First-principles data

Crystal, Symmetry, Theory, Result
LaDyO3, Pnma, "the study of doping limits (r2SCAN, against HSE06's band edges)", depth of the n-type pinning level below the bottom of the conduction band 1.02 eV
Cs2PtTe2, Immm, "the study of doping limits (r2SCAN+rVV10, against HSE06's band edges)", depth of the n-type pinning level below the bottom of the conduction band 0.08 eV
CdSbP, C2, "the study of doping limits (r2SCAN+rVV10, against HSE06's band edges)", depth of the n-type pinning level below the bottom of the conduction band -0.39 eV; p-type doping limit above the VBM 0.01 eV
Cu2HgGeTe2Se2, C2, "the study of doping limits (r2SCAN+rVV10, against HSE06's band edges)", depth of the n-type pinning level below the bottom of the conduction band 0.02 eV; p-type doping limit above the VBM -0.13 eV